Calculated properties

amorphous InGaZnO4 (cooled at 270 K/ps), O atom (bonded to 3 In; 3.35 Å from the defect) at interstitial H (charge -1; as a hydroxyl; nearest metals Ga at 2.3 Å, Ga at 2.8 Å, In at 3.3 Å, In at 3.3 Å and In at 3.6 Å)
functional: LAK on r2SCAN geometries
remark: such values missed their lab check; a learned potential made the glass; metals trap two of the electrons, and in HSE06 such forms are almost never as stable as charge +1
¹⁷O QCC (C_Q): 4.12 MHz